Calculated properties

[r2SCAN+rVV10] bare Rh(111) surface, surface Rh atom (bonded to 9 Rh, and to C of the adsorbate; 0.1 Å above the adsorbate-free surface's top heavy atom; one of 6 alike) beside the adsorbed product of the step Co(C5H5)(CO)* → Co(C5H5)* + CO* (earlier: CoCp(CO)2 dissociates at its bond to CO), adsorbed at an areal density of 1.01/nm² (remark: may be in another magnetic state; the product may have lower forms): lower end of the Rh–Rh bond-length range = 2.65 Å, longest Rh–Rh bond length = 2.73 Å, bond length between surface Rh and adsorbate C = 2.07 Å